Calculated properties

With PBEsol+DMFT, we obtain for AgNi<sub>2</sub>S<sub>4</sub>V [#111] (-1.2% uniaxial strain along [110]) a largest lasting moment of a d shell in the paramagnet of 0.458 μB, a largest instantaneous moment of a d shell of 1.766 μB and a mass enhancement of the quasiparticles of 1.967.
Calculations on GeMn<sub>2</sub>Pt [#123] with r²SCAN yield a net moment of 2.0 μB/atom.
Calculations on S<sub>2</sub>Se<sub>2</sub>TiW [#187] with GFN1-xTB (tight binding) yield a shear modulus (Hill average) of 19.81 GPa, a Young's modulus (Hill average) of 52.80 GPa, an elastic constant C11 of 130.3 GPa, an elastic constant C12 of 39.23 GPa, an elastic constant C13 of 21.68 GPa and an elastic constant C33 of 72.44 GPa.
With HSE06, we obtain for BrIPb [#12] a theoretical band gap of 3.1 eV.
Calculations on Nb<sub>3</sub>W<sub>4</sub> [#139] with r²SCAN yield a density of states within about 0.2 eV of the Fermi level of 0.497 states/eV per atom.
With LDA+U, we obtain for LuO<sub>4</sub>Sr [#8] (remark: doubtful: a missing or small moment may come from starting with too little spin, or none) a density of states within about 0.2 eV of the Fermi level of 0.999 states/eV per atom.
With PBEsol, we obtain for AlCCo<sub>2</sub>Fe [#123] (-1% biaxial strain in the (100) plane) a volume of 10 Å³/atom.
With AM05, we obtain for BiOPSr<sub>4</sub> [#107] (remark: doubtful) a mean electronic relative permittivity of 9.330 and a long-wavelength refractive index (mean over directions) of 3.055.
With OFR2, we obtain for Sc4Ag4Al3In [Imm2] (remark: doubtful: it includes the strain energy of another functional's geometry) an energy of mixing from ScAgIn and ScAgAl in the P-6m2 structure of 2.903 meV/atom.
With PBEsol, we obtain for Au3GeS4 [I-42m] an energy of formation of 0.0 eV/atom.
Calculations on BiLa<sub>2</sub>O<sub>2</sub>PPd<sub>2</sub> [#99] with r²SCAN yield an energy of formation of -2.0 eV/atom.
Calculations on Sb2OSe2 [C2/m] with r2SCAN+D4 yield a mean electron mass of 0.35 m_e.
With MACE-MPA-0 (machine-learned potential), we obtain for Cl<sub>6</sub>CsMoNa [#149] a bulk modulus of 10 GPa.
Calculations on Co2FeSn [P4/mmm] with PET-OMat-S (machine-learned potential) yield a volume of 13 Å³/atom.
With HSE06, we obtain for BiInNa<sub>2</sub>Se<sub>4</sub> [#10] a theoretical smallest direct gap of 1.974 eV and a hole mass (harmonic mean over directions) of 0.675 m_e.
With r²SCAN, we obtain for LaCuZn2 [R3m] (on the lattice of LaPtZn2) a mean distance to the nearest neighbour of 2.687 Å and a mean distance from the Cu site to its 10 nearest neighbours of 2.867 Å.
Calculations on Al6N2P2SbAs [P1] with LAK (remark: doubtful: it includes the strain energy of another functional's geometry) yield an energy of formation of -0.6 eV/atom.
With HISS, we obtain for rock salt aluminium nitride (-1.2% biaxial strain in the (001) plane) a theoretical band gap of 6.9 eV. When unstrained AlN (P63mc) is measured, the band gap is 6.1 eV (direct).
With r²SCAN, we obtain for GeO<sub>8</sub>Sr<sub>6</sub> [#225] a static permittivity of 14.
Calculations on NbPbRh [#216] with PBEsol+DMFT yield a largest lasting moment of a d shell in the paramagnet of 0.000 μB and a largest instantaneous moment of a d shell of 1.748 μB.
Calculations on AuPdRhZr [#47] with vdW-DF-cx yield an energy of formation of -0.7 eV/atom.
Calculations on TaNbMo2P4 [Pmm2] with LDA yield a density of states within about 0.2 eV of the Fermi level of 0.407 states/eV per atom.
Calculations on inverse perovskite OPbSr<sub>3</sub> (-2% biaxial strain in the (110) plane) with vdW-DF2 (remark: without LO-TO splitting) yield a top optical phonon of 260 cm-1.
Calculations on Bi<sub>3</sub>Cl<sub>4</sub>ScSe<sub>4</sub> [#8] with HSE06+D3(BJ) yield a volume of 27 Å³/atom.